According to r²SCAN with HSE06 band edges, a $\mathrm{N_{O}}$ center in SrTiSiO$_5$ (C2/c, No. 15) (8f site at (0.19, 0.43, 0.9), most favorable growth conditions for the defect) (remark: further charges may be stable) has a defect formation energy at mid-gap of 2.33 eV.

According to r²SCAN with HSE06 band edges, a $\mathrm{N_{O}}$ center in LN-type ZnTiO$_3$ (under the most favorable growth conditions for the defect) has a defect formation energy at mid-gap of 2.05 eV.

According to r²SCAN+rVV10 with HSE06 band edges, a $\mathrm{Se_{Sn}}$ center in SnSiSe$_3$ (P2$_1$/c, No. 14) (under the most favorable growth conditions for the defect) (remark: further charges may be stable) has a defect formation energy at mid-gap of 1.30 eV.

According to r²SCAN with HSE06 band edges, a $\mathrm{In_{Zn}}$ center in ZnS (P3m1, No. 156) (1b site (1/3, 2/3, 0.38), under the growth conditions most favorable for the defect) (remark: further charges may be stable) has a defect formation energy at mid-gap of 0.16 eV.

According to r²SCAN with HSE06 band edges, a $\mathrm{Mg_{Sc}}$ center in ScGa$_3$N$_4$ (Cm, No. 8) (under the most favorable growth conditions for the defect) (remark: further charges may be stable) has a defect formation energy at mid-gap of -0.02 eV.

According to r²SCAN with HSE06 band edges, a $\mathrm{Cr_{Sn}}$ center in TiSnO$_4$ (I4$_1$md, No. 109) (under the most favorable growth conditions for the defect) has a defect formation energy at mid-gap of 0.26 eV.

According to r²SCAN with HSE06 band edges, a $\mathrm{V_{Fe}}$ center in ferroselite (FeSe$_2$) (under the most favorable growth conditions for the defect) (remark: further charges may be stable) has a defect formation energy at mid-gap of 0.88 eV.

According to r²SCAN with HSE06 band edges, a $\mathrm{Mo_{Er}}$ center in ErMoO$_4$F (P2$_1$/c, No. 14) (under the most favorable growth conditions for the defect) has a defect formation energy at mid-gap of 1.53 eV.